| Compound | Symmetry | Case | Theory | Remark | Result |
|---|---|---|---|---|---|
| rhombohedral Fe2Ce5B6 | R-3m, #166 | neutral N_i, 52-atom cell | hybrid DFT (HSE06) | - | electronic density of states near the Fermi level (within about 0.4 eV) 0.500 states/eV per atom |
| cubic AlTi7 | Fm-3m, #225 | neutral V_Ti (next to 2 Al and 10 Ti), 32-atom cell | DFT (r2SCAN) | - | electronic density of states near the Fermi level (within about 0.4 eV) 1.364 states/eV per atom |
| trigonal Mn3LiS4F2 | P-3m1, #164 | Se_S (3-fold site), 1 in 12 | mBEEF | - | electronic density of states near the Fermi level (within about 0.4 eV) 0.236 states/eV per atom; spin polarization near the Fermi level 95.23 %; total spin magnetic moment of the cell 36 Bohr magnetons; largest local magnetic moment (spin contribution) 4.372 Bohr magnetons |
| rhombohedral MoZr3HfC5 | R3m, #160 | F_C (site 3 of 5), 1 in 15 | r²SCAN+D3(BJ) | - | electronic density of states near the Fermi level (within about 0.4 eV) 0.256 states/eV per atom |
| In2AlF6 | C2/m | - | DFT (PBEsol) | - | electronic density of states near the Fermi level (within about 0.4 eV) 0.060 states/eV per atom |
| Fe3Co | P4/nmm | - | DFT (r2SCAN) | - | electronic density of states near the Fermi level (within about 0.4 eV) 0.409 states/eV per atom; spin polarization near the Fermi level -36.19 %; largest local magnetic moment (spin contribution) 2.928 Bohr magnetons |
| orthorhombic Al6Ni3Co2Ru | Pmm2, #25 | neutral Ru_Co (next to 8 Al, 3 Co and 3 Ni), 24-atom cell | vdW-DF2 | - | electronic density of states near the Fermi level (within about 0.4 eV) 0.386 states/eV per atom; spin polarization near the Fermi level 0.73 % |
| trigonal Sn2TiS6 | P-31m, #162 | - | r²SCAN+rVV10 | doubtful: the average over energy may be far from the value at the Fermi level itself, and can even change the other way | electronic density of states near the Fermi level (within about 0.4 eV) 0.114 states/eV per atom |